With r²SCAN+rVV10, we obtain for a short-circuited RuAl(110)/wurtzite AlN(0001)/RuAl(110) capacitor (8 cation planes thick, CsCl-type RuAl strained to fit the film, abrupt single-domain model, polarized from bottom to top, with one N vacancy in the outermost layer at the bottom interface, one per 83 Å², neutral cell, planes counted from the interface that the polarization points away from) (remark: not checked against measurements; the electrode is strained by up to 6.2%; an electrode reconstructed) a mean QTAIM charge of the cations in cation plane 7 of 2.39 e and a mean QTAIM charge of the cations in cation plane 8 of 2.20 e.
With r²SCAN+rVV10, we obtain for (001)-oriented polar orthorhombic HfO2 (space group Pca2_1) between short-circuited titanium-terminated TiN(111) electrodes (8 cation planes thick, rock-salt TiN strained to fit the film, abrupt single-domain model, polarization counted from cubic fluorite, with 1/2 O added for each outermost cation at its top interface, polarized away from the top interface, planes counted from the interface that the polarization points away from) (remark: not checked against measurements) a mean QTAIM charge of the cations in cation plane 7 of 2.64 e and a mean QTAIM charge of the cations in cation plane 8 of 1.88 e.
With r²SCAN+rVV10, we obtain for a wurtzite AlN(0001) capacitor with short-circuited Pt(111) electrodes (8 cation planes thick, fcc Pt strained to fit the film, abrupt single-domain model, with 2/3 N added for each outermost cation at its top interface, polarized away from the top interface, planes counted from the interface that the polarization points away from) (remark: not checked against measurements; an electrode reconstructed) a mean QTAIM charge of the cations in cation plane 7 of 2.40 e and a mean QTAIM charge of the cations in cation plane 8 of 2.35 e.
With r²SCAN+rVV10, we obtain for (001)-oriented polar orthorhombic ZrO2 (space group Pca2_1) between short-circuited titanium-terminated TiN(111) electrodes (8 cation planes thick, rock-salt TiN strained to fit the film, abrupt single-domain model, polarization counted from cubic fluorite, with 1/2 F added for each outermost cation at its top interface, polarized away from the top interface, planes counted from the interface that the polarization points away from) (remark: not checked against measurements) a mean QTAIM charge of the cations in cation plane 7 of 2.63 e and a mean QTAIM charge of the cations in cation plane 8 of 1.90 e.
Calculations on a shorted parallel-plate capacitor made of (0001)-oriented WZ Al0.86B0.14N and (111)-oriented, nitrogen-terminated VN electrodes (8 cation planes, zigzag-chain alloy, strained NaCl-structure VN electrodes, single domain, cation planes numbered from the interface behind the polarization) with r²SCAN+rVV10 (remark: not checked against measurements; an electrode reconstructed; an interface reacted) yield a mean QTAIM charge of the cations in cation plane 7 of 2.37 e and a mean QTAIM charge of the cations in cation plane 8 of 2.38 e.
Calculations on a short-circuited RuAl(110)/Hf0.5Zr0.5O2(001)/RuAl(110) capacitor with a ferroelectric Pca2_1 film (8 cation planes thick, ordered alloy, CsCl-type RuAl strained to fit the film, abrupt single-domain model, polarization counted from cubic fluorite, with 1/2 O added and 1/2 H added for each outermost cation at its top interface, polarized away from the top interface, planes counted from the interface that the polarization points away from) with r²SCAN+rVV10 (remark: not checked against measurements) yield a mean QTAIM charge of the cations in cation plane 7 of 2.66 e and a mean QTAIM charge of the cations in cation plane 8 of 2.34 e.
Calculations on a wurtzite Al0.67Sc0.33N(0001) capacitor with short-circuited Mo(110) electrodes (8 cation planes thick, ordered alloy with zigzag chains of the rarer cation, bcc Mo strained to fit the film, abrupt single-domain model, with Pt in place of the metal of the electrode's first plane at its top interface, polarized toward the top interface, planes counted from the interface that the polarization points away from) with r²SCAN+rVV10 (remark: not checked against measurements; an electrode reconstructed) yield a mean QTAIM charge of the cations in cation plane 7 of 2.22 e and a mean QTAIM charge of the cations in cation plane 8 of 2.17 e.
With r²SCAN+rVV10, we obtain for a short-circuited Mo(110)/Hf0.5Zr0.5O2(001)/Mo(110) capacitor with a polar Pca2_1 film (8 cation planes thick, ordered alloy, bcc Mo strained to fit the film, abrupt single-domain model, polarization counted from cubic fluorite, polarized from bottom to top, one added O atom between cation planes 1 and 2 from the bottom, one per 79 Å², neutral cell, planes counted from the interface the polarization points away from) (remark: not checked against measurements; the defect may be spread over several sites) a mean QTAIM charge of the cations in cation plane 7 of 2.66 e and a mean QTAIM charge of the cations in cation plane 8 of 2.29 e.